Simulation summary

acetylacetone (enol) adsorbed on fluorinated monoclinic ZrO2(-111), with 18.0 F per nm², coverage 0.75 × 10¹⁴ cm⁻², molecular state by ωB97M-V//r2SCAN+rVV10 (remark: not checked against measurements; the surface is metastable, as it has a lower form; a bond of the surface opens) → adsorption energy, defined as E(adsorbate/surface) − E(surface) − E(free adsorbate) -1.48 eV